{"formula": "amorphous SiO2 surface with an F coverage of 4.1 nm⁻²", "case": "ligand transfer F* + Ga(NMe2)3 → NMe2* + GaF(NMe2)2, which hands NMe2 to a top Si atom (originally bonded to 3 O and 1 F), 1.45 nm^2 surface supercell", "xc": "ωB97M-V//r2SCAN+rVV10", "remark": "not checked against measurements; one patch of a glass that a learned potential made; the surface is metastable, as it has a lower form", "binding energy of the reactant on the surface before reaction (negative if bound) [eV]": -1.30}
{"formula": "Si(100)-(2×1):H, one H per surface dimer atom", "case": "reaction Si-H* + V(NMe2)4 → Si-V(NMe2)3* + HNMe2 (ligand exchange on a hydrogen-ended surface), periodic surface cell, 1.18 nm²", "xc": "HSE06-D3(BJ)//r2SCAN+rVV10", "remark": "not checked against measurements", "pre-reaction adsorption energy, negative when bound [eV]": -0.80, "net reaction energy including product desorption, from separated reactants to separated products [eV]": -0.46, "reaction energy from separated reactants to adsorbed products, before desorption [eV]": -0.34, "energy needed to release the adsorbed product into the gas phase [eV]": -0.12}